Calculated properties

Crystal  Case  Functional  Remark  Mean ICOHP of the intact Cu–Cu back bonds before modification, for surface Cu bonded to 2 N of the added atoms [eV]  Mean ICOHP of the intact Cu–Cu back bonds after modification, for surface Cu bonded to 2 added N [eV]
bare Cu(111) following nitrogen adsorption, 9.1 × 10¹⁴ cm⁻² N added  A = 0.66 nm² per surface cell  r²SCAN+rVV10  a rebuilt layer, which a real surface needn't reach; from a provisional projection  -0.86  -0.53